the reaction TiI4* + H* → TiI3* + HI* on Si-terminated TiSi(210) (axes b < c < a) by optB88-vdW//rev-vdW-DF2 (remark: the same calculation in rev-vdW-DF2 missed its lab check; probably too high; no saddle, and the path may rise further) → barrier along the proposed path, relative to the separately adsorbed reactants 1.92 eV